When the neutral selenium vacancy (V_{Se}) (next to 1 Sn and 2 Ta) in TaSn2S4Se2 (No. 1) (36-atom cell, from the pure elements) is calculated with rVV10, the formation energy E_f is 1.36 eV. When the neutral titanium vacancy (V_{Ti}) (site 2 of 2) in ordered Hf0.2Ti0.8C (No. 12) (30-atom cell, from the pure elements) is calculated with rev-vdW-DF2 (remark: doubtful: it includes the strain energy of another functional's geometry), the formation energy E_f is 8.98 eV. We ran r2SCAN on neutral antisite phosphorus on the tungsten sublattice (P_{W}) in tungsten diphosphide (No. 12) (36-atom cell, P-rich) and found that its formation energy E_f is 2.18 eV. We ran PBEsol on neutral antisite silver on the yttrium sublattice (Ag_{Y}) in Y2AgGa9 (No. 123) (24-atom cell, from the pure elements) and found that its formation energy E_f is 2.65 eV.